Simulation summary

1. amorphous indium zinc oxide with an atomic In:Zn ratio of 1:1, in the absence of defects: HSE06 ΔSCF on r2SCAN geometries (remark: such values missed their lab check; a learned potential made the glass) Δ(mean ΔBE O 1s − In 3d) vs crystalline In₂O₃, mean of 7 quenched samples -0.09 eV, lowest value over 7 quenched samples of the change in the mean O 1s less In 3d binding-energy difference relative to crystalline In₂O₃ -0.16 eV, Δ(mean ΔBE O 1s − In 3d) vs crystalline In₂O₃, highest among 7 quenched samples -0.01 eV, 1-sigma scatter of the change in the average XPS binding energy difference O 1s − In 3d (7 quenched samples) 0.06 eV, Δ(mean ΔBE O 1s − Zn 2p) vs crystalline ZnO, mean of 7 quenched samples -0.49 eV, lowest value over 7 quenched samples of the change in the mean O 1s less Zn 2p binding-energy difference relative to crystalline ZnO -0.55 eV
2. gaseous SbMe2(NEt2), name: (diethylamido)dimethylantimony: binary-encounter-Bethe (BEB) theory on G0W0 levels//ωB97X-D3(BJ) (remark: not checked against measurements) electron energy at the peak of the ionisation cross section 68 eV
3. MgO [Fm-3m], Sc on Mg's site next to Sc on Mg's site, in its lowest form at each charge: DD-r2SCAN (remark: the pair may not be bound; not checked against measurements) relaxation volume for q = +2, EF at the VBM 10.9 Å^3, relaxation volume at charge +2, Fermi level at the bottom of the conduction band 31.6 Å^3, lower bound over defect orientations of the formation energy change per unit tensile biaxial strain in the (001) plane, charge +2, Fermi level at VBM -173 meV/%, upper bound over defect orientations of the formation energy change per unit tensile biaxial strain in the (001) plane, charge +2, Fermi level at VBM -171 meV/%, lowest slope of formation energy vs. tensile strain among defect orientations, uniaxial stress along [110], charge +2, Fermi level at the valence band maximum -85 meV/%, strain coefficient of the formation energy (tension positive) for uniaxial loading along [110] with free lateral relaxation, most positive over orientations, charge +2, Fermi level at EV -78 meV/%
4. h-boron nitride, pair made of C substituting for B and a B vacancy, at the measured lattice, charge -1, spin 1/2, about Cs symmetry, nucleus: N with 2 B at 1.38 to 1.40 Å, 2.52 Å from the atom with the most spin: r2SCAN on HSE06 geometries (remark: in a test radical the isotropic part was over 25% off the all-electron value) ¹⁴N isotropic hyperfine coupling constant 99.4 MHz, axial part b of the ¹⁴N hyperfine interaction (A∥ = a_iso + 2b) 21.2 MHz
5. the second transition state in the aqueous cleavage of the Si-N bond of SiF3-N(SiH3)2 (a cluster model of silicon nitride) by OH⁻, 4 further explicit waters, etchant at 1 mol/L, associative path; at this point: 2 H transfers: ωB97M-V/SMD//B3LYP-D4 Wiberg bond order (WBO) of the silicon–nitrogen bond to the leaving group 0.74, q_IAO(central Si) 1.97 e, IAO-derived partial atomic charge on the N being displaced -1.34 e
6. hydroxylated α-cristobalite SiO₂(101) (single silanols, 4.9 OH/nm²), band of the O-H stretch of hydrogen-bonded OH bonded to Si (the lower in wavenumber of 2 such; one mode per cell) at the reacting site after the step O-H* + SiMe3(OEt) → O-SiMe2(OEt)* + CH4, 1.6 nm² surface cell: rev-vdW-DF2 (remark: not checked against measurements; the product may have lower forms) out-of-plane IR intensity per cell 190 km/mol
7. a-InGaZnO (In:Ga:Zn = 4:1:1), In atom (bonded to 6 O; 3.70 Å from the defect) at an O vacancy with one H 4.2 Å away (charge -1; as H on metal; the missing O was bonded to 1 In and 2 Ga; the metals nearest to the vacant site are Zn at 1.7 Å, In at 1.8 Å, In at 2.3 Å, In at 2.4 Å and Ga at 3.5 Å): HSE06 on r2SCAN geometries (remark: such values missed their lab check, which had only other elements; a learned potential made the glass; metals trap two of the electrons, and in HSE06 such forms are almost never as stable as charge +1) indium-115 quadrupolar coupling C_Q -171 MHz
8. vapor-phase conversion of WCl₆ to W(CH₃C(O)O)Cl₅ by protonolysis with CH₃C(O)OH (byproduct HCl): ωB97X-D3(BJ) entropy of the singlet transition state relative to the separated reactants at 298 K and 1 bar -172.2 J/(mol K), zero-point vibrational energy contribution to the enthalpy of activation from separated reactants along the singlet path -6.6 kJ/mol
9. α-In₂Se₃-type GaInSe₂Te monolayer, atomic planes Se/Ga/Te/In/Se from bottom to top, relative to the polar form with its fourfold metal at the bottom, AbCaB form (both metals sixfold, middle anion centred), on the polar lattice: LDA (remark: not checked against measurements; rough, as the gap is nearly or fully closed; the gap closes away from the polar form, so it's sensitive to the k-mesh) relative energy with respect to the polar structure 125.66 meV per 5-atom cell
10. Al(N(CH3)2)3 adsorbed on Al-terminated θ-CuAl2(001) precovered with 15.9 Al per nm², 1.83 nm² cell: rev-vdW-DF2 (remark: an adsorbed state may be short-lived) adsorbate-induced work function change -0.60 eV, highest harmonic vibrational frequency of the adsorbate 3010 1/cm
11. adsorbate-free TiN(100), reaction Zr(NMe2)4 → Zr(NMe2)3* + NMe2* (dissociative adsorption), 1.16 nm² supercell: rev-vdW-DF2//r2SCAN+rVV10 (remark: not checked against measurements; its electronic state is in doubt) adsorption energy before reaction (negative if bound) -2.67 eV, product energy referenced to the separated reactants -2.18 eV, reaction energy ΔE, separated reactants → product, at the most favorable site found -2.24 eV
12. a-InGaZnO (In:Ga:Zn = 2:1:1), Ga atom (with a share of the trapped electrons; neighbours O at 1.84, 1.96 and 2.04 Å; nearest metal In at 2.66 Å; 1.62 Å from the defect) at an O vacancy with one H 3.4 Å away (charge -1; as H on metal; the missing O was bonded to 3 In and 1 Zn; the metals nearest to the vacant site are Ga at 1.6 Å, In at 1.7 Å, In at 2.4 Å, Zn at 3.0 Å and In at 3.6 Å): LAK ΔSCF on r2SCAN geometries (remark: not checked against measurements; a learned potential made the glass; metals trap two of the electrons, and in HSE06 such forms are almost never as stable as charge +1; without the cell's charged background, about 0.2 eV higher per unit of positive charge) Ga 2p binding energy relative to the average for gallium in the defect-free film -0.34 eV
13. the reaction AlI2* + CuI* → AlI3* + Cu* on Al/Cu-terminated η2-CuAl(001) (axes b < c < a): r2SCAN+rVV10//rev-vdW-DF2 (remark: this method puts whole depositions too far uphill) energy of reaction with all species adsorbed separately 0.53 eV
14. bare Ag(111) surface, ordered monolayer of the carboxylic acid C12H24O2 (R-COOH → RCOO* + ½ H2, R = undecyl), grafting density 3.97 molecules/nm², 2 per simulation cell: optB88-vdW on rev-vdW-DF2 geometries (remark: not checked against measurements; noisy by about 0.05 eV) work function of the surface without the monolayer 4.79 eV
15. homogeneous gas-phase protolytic reaction between SiCl₂(OH)₂ and H₂O producing SiCl(OH)₃ and HCl: CCSD(T)//ωB97X-D3(BJ) (remark: the same calculation in ωB97M-V missed its lab check on activation energies; part of the path wasn't followed, so the barrier may be higher) enthalpy of the singlet transition state relative to the separated reactants at 298 K 53.5 kJ/mol
16. bond scission of adsorbed Ni(PF₃)₄ that gives Ni(PF₃)₃* and PF₃* on the Al-terminated (101̄1) surface of Ni₂Al₃: harmonic transition-state theory on RPBE//rev-vdW-DF2 (remark: only an estimate, as no saddle converged; the reactant is unbound in this method, so this means little) log10 of the forward rate coefficient in s⁻¹ at 200 °C -2.0, log10 of the forward rate coefficient in s⁻¹ at 300 °C 0.6, log10 of the forward rate coefficient in s⁻¹ at 400 °C 2.4